According to MACE-MPA-0 (machine-learned potential), TiInN2 (space group C2/m, no. 12) ([010] axis strained by +1%, remaining dimensions unchanged) has an energy relative to the unstrained structure of 1.181 meV per atom and a uniaxial stress (tension positive) of 3.252 GPa.
At the MACE-MPA-0 (machine-learned potential) level, Mg4SSeTe2 (space group P-42m, no. 111) (ε_biax = +0.5% in the (001) plane) shows an energy relative to the unstrained structure of 0.211 meV per atom and an average of the two in-plane principal stresses (tension taken as positive) of 0.225 GPa.
According to PBE+D3(BJ), BiSb5Te6 (space group P3m1, no. 156) (ε_biax = +0.8% in the (0001) plane) has an energy relative to the unstrained structure of 0.950 meV per atom and an average of the two in-plane principal stresses (tension taken as positive) of 0.589 GPa.
At the PET-MAD-S 1.6 (machine-learned potential) level, SnGeO4 (space group Cmmm, no. 65) (uniaxial strain ε = +3% along [001]) shows an energy relative to the unstrained structure of 9.778 meV per atom and a uniaxial stress (tension positive) of 9.534 GPa.
At the MEAM (force field) level, rock-salt TiN (space group Fm-3m) (+0.75% biaxial strain in the (001) plane) shows an energy relative to the unstrained structure of 2.262 meV per atom and an average of the two in-plane principal stresses (tension taken as positive) of 4.941 GPa.
At the PET-MAD-S 1.6 (machine-learned potential) level, wurtzite AlN (space group P63mc) (+0.5% biaxial strain in the (0001) plane) shows an energy relative to the unstrained structure of 0.711 meV per atom and an average of the two in-plane principal stresses (tension taken as positive) of 2.168 GPa.
At the PET-OMAD-S (machine-learned potential) level, MgScGaSnN4 (space group Pm, no. 6) ((100) in-plane biaxial strain of +3.6%, no out-of-plane cell relaxation) shows an energy relative to the unstrained structure of 32.57 meV per atom and an average of the two in-plane principal stresses (tension taken as positive) of 10.07 GPa.
At the optB88-vdW level, AuCuSn8 (space group C222, no. 21) ([100] axis strained by +2%, remaining dimensions unchanged) shows an energy relative to the unstrained structure of 2.422 meV per atom and a uniaxial stress (tension positive) of 1.298 GPa.
At the PET-OMat-S+D3(BJ) (machine-learned potential) level, Ga2SiTe (space group P3m1, no. 156) (ε_biax = +2% in the (0001) plane) shows an energy relative to the unstrained structure of 7.804 meV per atom and an average of the two in-plane principal stresses (tension taken as positive) of 2.404 GPa.
At the r2SCAN level, Mg2Zn3O5 (space group Imm2) (+1.5% biaxial strain in the (010) plane) shows an energy relative to the unstrained structure of 3.967 meV per atom and an average of the two in-plane principal stresses (tension taken as positive) of 3.557 GPa.
At the MACE-MPA-0+D3(BJ) (machine-learned potential) level, beta-Si3N4 (space group P63/m, no. 176) ([11-20] axis strained by +4.5%, remaining dimensions unchanged) shows an energy relative to the unstrained structure of 26.92 meV per atom and a uniaxial stress (tension positive) of 18.01 GPa.
According to SevenNet-0 (machine-learned potential), RbLaAsCl (space group R3m, no. 160) (ε_biax = -1% in the (0001) plane) has an energy relative to the unstrained structure of 1.448 meV per atom and an average of the two in-plane principal stresses (tension taken as positive) of -0.679 GPa.
According to PBEsol, orthorhombic MgSiN2 (uniaxial strain ε = +2.4% along [010]) has an energy relative to the unstrained structure of 3.846 meV per atom and a uniaxial stress (tension positive) of 4.787 GPa.
According to optB88-vdW, PtPdCo2Si4 (space group Pm, no. 6) ([010] axis strained by -3%, remaining dimensions unchanged) (remark: doubtful: it includes the strain energy of another functional's geometry) has an energy relative to the unstrained structure of 15.03 meV per atom.
At the MACE-MPA-0 (machine-learned potential) level, Al4PAs3 (space group Amm2, no. 38) (ε_biax = -2.4% in the (001) plane) shows an energy relative to the unstrained structure of 8.261 meV per atom and an average of the two in-plane principal stresses (tension taken as positive) of -2.427 GPa.
At the rSCAN level, GaBP2 (space group R3m, no. 160) (uniaxial strain ε = -1% along [0001]) shows an energy relative to the unstrained structure of 1.476 meV per atom and a uniaxial stress (tension positive) of -2.815 GPa.
At the PET-OMat-S (machine-learned potential) level, Hf2WTiO8 (space group Pm, no. 6) (ε_biax = -2.4% in the (001) plane) shows an energy relative to the unstrained structure of 12.82 meV per atom and an average of the two in-plane principal stresses (tension taken as positive) of -6.964 GPa.
At the PBEsol level, full-Heusler CrCo2Al (ε_biax = +1.5% in the (111) plane) (remark: doubtful) shows an energy relative to the unstrained structure of 7.231 meV per atom.
At the MACE-MPA-0 (machine-learned potential) level, Mg6SeTe5 (space group P3m1, no. 156) (shear strain of +3.6% between the [1-100] and [0001] directions) shows an energy relative to the unstrained structure of 1.433 meV per atom and a shearing stress of 0.388 GPa.
At the PBE level, MgHgZnTe3 (space group P3m1, no. 156) ((0001) in-plane biaxial strain of -4.5%, no out-of-plane cell relaxation) shows an energy relative to the unstrained structure of 39.85 meV per atom and an average of the two in-plane principal stresses (tension taken as positive) of -4.602 GPa.
According to PBEsol, WRu3O8 (space group P2/m, no. 10) (ε_biax = +3% in the (001) plane) has an energy relative to the unstrained structure of 14.18 meV per atom and an average of the two in-plane principal stresses (tension taken as positive) of 7.479 GPa.
At the SCAN level, Cd2STe (space group P3m1, no. 156) (ε_biax = +1.5% in the (0001) plane) shows an energy relative to the unstrained structure of 2.834 meV per atom and an average of the two in-plane principal stresses (tension taken as positive) of 1.166 GPa.
According to r2SCAN, cinnabar-type HgTe (ε_biax = +0.5% in the (0001) plane) has an energy relative to the unstrained structure of 0.114 meV per atom and an average of the two in-plane principal stresses (tension taken as positive) of 0.109 GPa.
At the SevenNet-0+D3(BJ) (machine-learned potential) level, Ba2InSbSe5 (space group Cmc21, no. 36) (uniaxial strain ε = +2.25% along [001]) shows an energy relative to the unstrained structure of 1.213 meV per atom and a uniaxial stress (tension positive) of 0.558 GPa.
According to PBEsol, InGaN2 (space group P3m1, no. 156) (uniaxial strain ε = -1% along [11-20]) has an energy relative to the unstrained structure of 0.853 meV per atom and a uniaxial stress (tension positive) of -1.974 GPa.
According to LDA, WMoTe4 (space group P-6m2, no. 187) ((0001) in-plane biaxial strain of +1.6%, no out-of-plane cell relaxation) has an energy relative to the unstrained structure of 6.021 meV per atom and an average of the two in-plane principal stresses (tension taken as positive) of 2.663 GPa.
According to Stillinger-Weber (force field), Cd3ZnS4 (space group Pm, no. 6) (ε_biax = +0.5% in the (001) plane) has an energy relative to the unstrained structure of 0.508 meV per atom and an average of the two in-plane principal stresses (tension taken as positive) of 0.692 GPa.
At the PBEsol level, cubic BaTiO3 (ε_biax = -1.6% in the (001) plane) shows an energy relative to the unstrained structure of 7.817 meV per atom and an average of the two in-plane principal stresses (tension taken as positive) of -6.176 GPa.
According to rev-vdW-DF2, Mg3GeO4 (space group Cm, no. 8) (ε_biax = +3% in the (010) plane) has an energy relative to the unstrained structure of 8.344 meV per atom and an average of the two in-plane principal stresses (tension taken as positive) of 3.866 GPa.
At the SevenNet-l3i5 (machine-learned potential) level, HfNbCrN3 (space group P3m1, no. 156) ([0001] axis strained by +2%, remaining dimensions unchanged) shows an energy relative to the unstrained structure of 2.874 meV per atom and a uniaxial stress (tension positive) of 4.355 GPa.
At the MACE-MPA-0 (machine-learned potential) level, Ti2NbVN4 (space group C2/m, no. 12) (ε_biax = -0.8% in the (100) plane) shows an energy relative to the unstrained structure of 1.365 meV per atom and an average of the two in-plane principal stresses (tension taken as positive) of -2.853 GPa.
At the PET-OMat-S+D3(BJ) (machine-learned potential) level, Tl8C4Te2SeS (space group R3m, no. 160) (ε_biax = +2% in the (11-20) plane) shows an energy relative to the unstrained structure of 6.065 meV per atom and an average of the two in-plane principal stresses (tension taken as positive) of 1.874 GPa.